transition-state theory on r2SCAN+rVV10 gives the reaction SiH4 → SiH3* + H* on bare Ru(0001) (1.01 nm² cell, gas at 10 Pa) (remark: this method missed its lab check on sticking probabilities; a lower, reacted state exists; an upper limit; no saddle was found; other bonds change too) a log10 of the site-normalized net reaction rate in s⁻¹ at 150 °C, with competing channels neglected of 4.7, a log10 of the site-normalized net reaction rate in s⁻¹ at 250 °C, with competing channels neglected of 4.6, a log10 of the site-normalized net reaction rate in s⁻¹ at 350 °C, with competing channels neglected of 4.6 and a log10 of the site-normalized net reaction rate in s⁻¹ at 450 °C, with competing channels neglected of 4.5.